Crystal & Symmetry & Case & Functional & Remark & Result \\
\hline
Co$_{6}$Ga$_{5}$Al(010) & Cmmm, orthorhombic & 12.0 Å film & DFT-HSE06 & - & calculated VBM–CBM gap 0.00 eV \\
Ni$_{3}$Si & I4/mmm, tetragonal & - & r2SCAN+rVV10 & - & density of states within about 0.2 eV of the Fermi energy 1.016 states/eV per atom \\
Np$_{2}$Rh$_{2}$In(100) & P4/mbm, tetragonal & 7.5 Å film & DFT-PBEsol & - & density of states within about 0.2 eV of the Fermi energy 2.838 states/eV per atom; spin polarization near E$_{F}$ 73.42 %; largest single-site spin moment (m$_{max}$) 3.438 Bohr magnetons \\
AuInTe$_{2}$(001) & I$\bar{4}$2m, tetragonal & 20.7 Å film & DFT-HSE06 & - & calculated VBM–CBM gap 1.97 eV \\
Ta$_{2}$NbNi$_{3}$Al$_{6}$ & Cm, monoclinic & neutral vacancy on the tantalum sublattice (next to 7 Al, 5 Ni and 2 Ta), 36-atom cell & DFT-r2SCAN & - & density of states within about 0.4 eV of the Fermi energy 0.600 states/eV per atom \\
YZr$_{5}$Zn$_{6}$ & Immm, orthorhombic & - & DFT-PBEsol & without LO-TO splitting & highest optical phonon frequency at Γ 229 cm-1 \\
MgY$_{2}$S$_{3}$(11$\bar{2}$0) & P$\bar{3}$m1, trigonal & 7.6 Å film & MS0 & - & calculated VBM–CBM gap 0.00 eV \\
Zr$_{6}$AlN & R$\bar{3}$, rhombohedral & - & DFT-PBEsol & - & ΔE$_{f}$ -0.59 eV atom⁻¹ \\
Nb$_{2}$W & - & (001) surface slab, about 10 Å thick, with Si for the outermost Nb & DFT (LDA) & - & density of states within about 0.2 eV of the Fermi energy 0.638 states/eV per atom \\
In$_{2}$Al$_{2}$BAs$_{2}$P$_{3}$ & Cm, monoclinic & - & PET-OMat-S+D3(BJ) (machine-learned potential) & - & VRH shear modulus G 40.95 GPa; VRH-averaged elastic modulus E 104.8 GPa; highest Γ-point phonon frequency of the simulation cell 683.5 cm-1; ΔH$_{mix}$ relative to In$_{2}$Al$_{2}$BP$_{5}$ (Cm) and In$_{2}$Al$_{2}$BAs$_{5}$ (Cm) -15.47 meV atom⁻¹; ν$_{VRH}$ 0.280; estimated Vickers hardness (empirical correlation) 6.184 GPa \\
Zr$_{3}$Fe$_{2}$Ir(110) & P4/mmm, tetragonal & 6.8 Å film & HISS & doubtful & vacuum work function 4.06 eV \\
Lu$_{2}$Te$_{3}$(010) & Fddd, orthorhombic & 11.9 Å film & DFT-HSE06 & - & ionization energy 5.50 eV \\